First-principles data

PtPd6Ag2 in #12, (100) surface plane, 4.1 Å thick layer / HSE06 / WF 4.52 eV